{"compound": "monoclinic O4SiTi", "space_group": "#12", "system": "+1.5% [010] uniaxial strain", "method": "PBEsol", "hole mass (harmonic mean over directions) [m_e]": 1.918, "energy relative to the unstrained cell [meV/atom]": 1.979, "uniaxial stress, positive in tension [GPa]": 4.490}
{"compound": "orthorhombic B8MnMoZr2", "space_group": "#47", "method": "PBEsol", "energy of formation [eV per atom]": -0.67}
{"compound": "monoclinic HfN4TiZr2", "space_group": "#12", "system": "-1% [001] uniaxial strain", "method": "vdW-DF-cx", "density of states within about 0.2 eV of the Fermi level [states/eV per atom]": 0.366}
{"compound": "trigonal Se4SnZr", "space_group": "#164", "method": "revPBE", "theoretical smallest direct gap [eV]": 0.872}
{"compound": "HfSSe", "system": "sheet, -0.5% biaxial strain in its plane", "method": "HSE06@PBE", "electron affinity [eV]": 4.62}
{"compound": "monoclinic CSi4Sn", "space_group": "#8", "system": "under biaxial strain of -0.75% in the (010) plane", "method": "PBEsol", "remark": "doubtful", "density of states within about 0.4 eV of the Fermi level [states/eV per atom]": 0.115}
{"compound": "Ba2Ag2PBi", "space_group": "P-6m2", "method": "PBEsol", "remark": "doubtful", "density of states within about 0.2 eV of the Fermi level [states/eV per atom]": 0.085}
{"compound": "orthorhombic S2Se3Sn8Te3", "space_group": "#25", "system": "under biaxial strain of +1% in the (010) plane", "method": "PBE", "lattice constant a [Å]": 4.390, "lattice constant b [Å]": 8.635, "lattice constant c [Å]": 12.70, "density [g/cm³]": 5.634, "mean distance to the nearest neighbour [Å]": 2.887, "shortest distance from Te to its first shell of neighbours [Å]": 3.041}